First-principles data

* ordered Ge0.25Si0.75 [Fmm2, No. 42], P_Ge, 1 in 8: MACE-MPA-0 (machine-learned potential) substitutional energy -0.17 eV